crystal	space group	theory	ΔH_f [eV atom⁻¹]
CdO7Si2Zr	No. 5	PBEsol	-2.69